DFT results

Crystal; Symmetry; Case; Method; Electron-phonon coupling constant λ; 300 K electron mean free path [nm]
TiTaN2; Pmmn; on the lattice of TiMoN2; r²SCAN; 0.429; 5.824